When ordered Ga<sub>0.5</sub>Al<sub>0.5</sub>Sb (P3m1) is calculated with PBEsol+D3, the elastic constant C<sub>33</sub> is 119.5 GPa, the elastic constant C<sub>44</sub> is 23.64 GPa, the Poisson's ratio (Hill) is 0.270, the empirical Vickers hardness estimate is 4.523 GPa, the v<sub>L</sub> (polycrystal) is 4.412 km/s and the polycrystalline shear wave velocity is 2.475 km/s. In experiments on Ga0.5Al0.5Sb (alloy, F-43m), the Knoop hardness is 335 kgf/mm², or 3.29 GPa (polycrystal).